Calculated properties

formula; symmetry; system; method; remark; result
5-layer WSe2 stack with stacking sequence AbA CaC BcB CbC BcB from bottom to top; -; sites lettered from the bottom, anions in capitals; rev-vdW-DF2; "not checked against measurements; sensitive to the choice of valence shells"; interlayer binding energy (per interface) 22.79 meV/Å²
perovskite BaTiO3 with 2 Nd for Ba and 2 Al for Ti in 8 formula units; -; one quasi-random cell, stress-free, space group Cm; r2SCAN+rVV10; not checked against measurements; "effective coordination number of Ba 11.9; largest displacement of Ba from its ideal site 0.05 Å; mean bond length of Ti 1.960 Å; shortest bond of Ti 1.874 Å; effective coordination number of Ti 5.8; largest displacement of Ti from its ideal site 0.13 Å"
hydroxylated w-ZnO(0001) with a bridging OH coverage of 5.6 nm⁻²; -; "surface Zn atom (bonded to 4 O; 1.2 Å below the adsorbate-free surface's top heavy atom; one of 5 alike) beside reacted SiHMe3 (split into C3H9Si (on O) and H (on Zn)), coverage 0.92 per nm²"; r2SCAN+rVV10; "the slab has an unscreened polarization field; other products may be lower"; "shortest bond length Zn-O 1.97 Å; longest bond length Zn-O 2.08 Å"
rhombohedral BaTiO3; R3m; Ru on Ti's site; r2SCAN; -; Bader charge of the Ru atom (defect charge -2) 1.36 e
amorphous indium gallium zinc oxide with an atomic ratio of In:Ga:Zn = 2:1:3; -; "Zn atom (bonded to 4 O; to 5 O without the defect; 3.06 Å from the defect) at an O vacancy (charge 0; the missing O was bonded to 2 In and 2 Zn; nearest metals In at 1.3 Å, Zn at 2.1 Å, In at 2.4 Å, Zn at 3.1 Å and Zn at 3.1 Å)"; r2SCAN; "such values missed their lab check; a learned potential made the glass"; "quadrupole coupling C_Q of ⁶⁷Zn -15.5 MHz; field-gradient asymmetry η 0.52"
HZO (HfZrO4); Pc; S-on-O substitution, on the O site with 2 Hf + 2 Zr neighbours at a mean 2.19 Å, net spin 0 μB at charge +6 and 1 μB at charge +5; DD-r2SCAN; "it has rearranged away from the named sites; one charge is never the lowest (negative U); an unsure charge correction; a lower structure may be missing; the host also self-traps holes; such values missed their lab check"; emission width at 0 K (hole capture at charge +5) 0.59 eV
GaAs(110) slab with a single H adsorbed on every top-layer As and a single OH on every top-layer Ga; -; "band of the torsion of OH bonded to Ga (the highest in wavenumber of 3 such; one mode per cell) at the reacting site after the step O-H* + MoO2Cl2 → O-MoO2Cl* + HCl, 1.4 nm² cell"; rev-vdW-DF2; the product may have lower forms; harmonic wavenumber 493 cm-1
zinc-blende GaP; F-43m; interstitial H, net spin 0 μB at charge +1 and 1 μB at charge 0, in a metastable form at charge +1; r2SCAN; one charge is never the lowest (negative U); "mass-weighted displacement ΔQ between the charge states (+1/0) 3.25 amu^½ Å; largest displacement of an atom between the charge states (+1/0) 0.36 Å"
Ir(111), with a quarter layer of O in fcc hollows (2×2); -; "band of the C-C stretch of CH bonded to two C and Ru (mixed with the bend of CH bonded to two C and Ru; the 4th highest in wavenumber of 4 such; one mode per cell) at the reacting site after the step Ru(EtCp)2 → C14H17Ru* + H* (Ru(EtCp)2 dissociates at a C-H bond of an ethyl's CH3), 1.0 nm² cell"; r2SCAN+rVV10; "not checked against measurements; the product may have lower forms"; infrared intensity (per cell, field normal to the surface) 0.9 km/mol
amorphous Ga-Zn oxide (Ga:Zn = 1:2); -; "Zn atom (bonded to 4 O; 3.23 Å from the defect) at an O vacancy (charge +2; the missing O was bonded to 4 Zn; nearest metals Zn at 2.4 Å, Zn at 2.5 Å, Zn at 2.7 Å, Zn at 2.8 Å and Zn at 3.2 Å)"; r2SCAN; "such values missed their lab check; a learned potential made the glass"; "quadrupole coupling C_Q of ⁶⁷Zn 18.8 MHz; field-gradient asymmetry η 0.65"
bare a-Al2O3; -; "F atom (in F5W; bonded to W; one of 3 alike) of reacted WF6 (split into F5W (on Al and O) and F (on Al)), coverage 0.90 per nm²"; HSE06 ΔSCF on r2SCAN+rVV10 geometries; "its lab check passed, but had no case like this; one small patch, and a learned potential made the glass; other products may be lower; less sure, as electrons probably drifted into a level that the hole pulls down"; core-level F 1s binding energy (from the vacuum level of the adsorbate-free surface, calibrated to one measured line) 692.05 eV
CH2 adsorbed on the (0001) surface of ruthenium precovered with 1.3 hfac per nm²; -; 1.59 nm² cell, hfac: hexafluoroacetylacetonate; optB88-vdW//rev-vdW-DF2; the same calculation in rev-vdW-DF2 missed its lab check on clean surfaces; formation energy (against CH4(g) and H2(g)) 0.44 eV
gaseous Si(OMe)3(StBu); -; name: (tert-butanethiolato)trimethoxysilane; G0W0@ωB97X-D3(BJ)//ωB97X-D3(BJ); not checked against measurements; "binding energy of occupied level 20 (counted from the highest, with levels of like energy grouped) 22.3 eV; binding energy of occupied level 21 (counted from the highest, with levels of like energy grouped) 22.3 eV; binding energy of occupied level 22 (counted from the highest, with levels of like energy grouped) 22.4 eV; binding energy of occupied level 23 (counted from the highest, with levels of like energy grouped) 25.8 eV; binding energy of occupied level 24 (counted from the highest, with levels of like energy grouped) 30.9 eV; binding energy of occupied level 25 (counted from the highest, with levels of like energy grouped) 31.7 eV"
AlN(0001) surface with 3/4 of the topmost Al atoms terminated by OH and the remaining 1/4 by H2O; -; "C atom (in C2H3O2; bonded to 2 O and C) of reacted acetic acid (split into C2H3O2 (on Al) and H (on O)), coverage 1.00 per nm²"; r2SCAN+rVV10; "the slab has an unscreened polarization field; the surface is metastable, as it has a lower form; other products may be lower"; "shortest bond length C-O 1.24 Å; longest bond length C-O 1.29 Å; bond length C-C 1.49 Å; height above the adsorbate-free surface's top heavy atom 1.2 Å"
oxygen vacancy (V_O) in the vicinity of the SiO2/Ge(001) interface; -; 0.5 Å into the amorphous SiO2 from interface 1, total charge 0, reaction: Si-Ge + H2 → Si-H + H-Ge; r2SCAN; "one path at one site in one model; an end point may not be fully relaxed; may include a change elsewhere in the stack; more than one step, with one saddle converged; not checked against measurements"; energy of the transition state relative to the neutral site alone and H2 in the gas 1.88 eV
RuTi; Pm-3m; Sc on Ru's site, rich limits set by the pure elements or spontaneous vacancies, ignoring other compounds; optB86b-vdW on r2SCAN geometries; "not checked against measurements; may not be converged with the cell's size"; "solution energy (Ru-rich, Sc from bulk Sc) 2.48 eV; solution energy (Ti-rich, Sc from bulk Sc) 0.95 eV"